DFT results

In4GaAl3Sb8 (Fmm2), neutral antisite indium on the aluminum sublattice (site 1 of 2), 32-atom cell, from the pure elements
functional: vdW-DF-cx
remark: doubtful: it includes the strain energy of another functional's geometry
energy of formation: 0.22 eV